Computed values

LuCuS2 (P3m1) by DFT (PBEsol) → E_form -1.39 eV per atom
MoWS4 (#164) by DFT (PBE) (remark: doubtful: it includes the strain energy of another functional's geometry) → E_form -0.92 eV per atom
GeSe (P63mc) by DFT-LDA → E_form -0.07 eV per atom [experiment: GeSe (Pnma): formation enthalpy = -0.26066 eV/atom (298.15 K)]
ZnPbSSe (#123) by DFT (PBEsol) → E_form -0.35 eV per atom
Pt4GdGe12 (#204) by PBE+U → E_form -0.35 eV per atom
MoW4V3Zr2 (#35) by rev-vdW-DF2 → E_form 0.04 eV per atom
HMnSe2 (#63) by DFT-LDA → E_form -0.26 eV per atom
In3PSb2 (#156) by AM05 (remark: doubtful: it includes the strain energy of another functional's geometry) → E_form -0.10 eV per atom
ScIn3O6 (#146) by SevenNet-l3i5 (machine-learned potential) → E_form -2.04 eV per atom
Au3Be4Mg (#146) by r2SCAN meta-GGA → E_form -0.11 eV per atom
ReSTe (#160) by r2SCAN+rVV10 (remark: doubtful: it includes the strain energy of another functional's geometry) → E_form -0.07 eV per atom
Au3Cu3Sn2 (Pmm2) by DFT (PBEsol) → E_form -0.03 eV per atom
MnHgF4 (I4/mcm) by PBE+U → E_form -2.30 eV per atom
AlInCu2O4 (#12) by DFT (PBE) → E_form -1.55 eV per atom
Bi2Ru (#58) by PET-MAD-S 1.6 (machine-learned potential) → E_form 0.07 eV per atom
TaSi2C3 (#156) by r2SCAN meta-GGA (remark: doubtful: it includes the strain energy of another functional's geometry) → E_form -0.17 eV per atom
Ge2SSe (Pmc21) by SevenNet-0 (machine-learned potential) (remark: doubtful: it includes the strain energy of another functional's geometry) → E_form -0.25 eV per atom
Zn2PBr (P-6m2) by DFT-LDA (remark: doubtful: it includes the strain energy of another functional's geometry) → E_form 0.10 eV per atom
AlVHfC (#164), P-3m1 order with 25% unlike pairs by DFT (PBE) → E_form -0.54 eV per atom
calcium titanate-type Al2MgO4 by SCAN (remark: doubtful: it includes the strain energy of another functional's geometry) → E_form -3.27 eV per atom [experiment: Al2MgO4 (spinel, Fd-3m): formation enthalpy = -2299.3 kJ/mol (298 K)]
GaY3P4 (#221) by PET-MAD-S 1.6 (machine-learned potential) → E_form -1.30 eV per atom
Sn2Si3Ge5 (#44) by SevenNet-0 (machine-learned potential) → E_form 0.03 eV per atom
MoHfTi2C4 (#12) by DFT-LDA → E_form -0.79 eV per atom
SnSi4C5 (#156) by PBE+D3 (remark: doubtful: it includes the strain energy of another functional's geometry) → E_form 0.07 eV per atom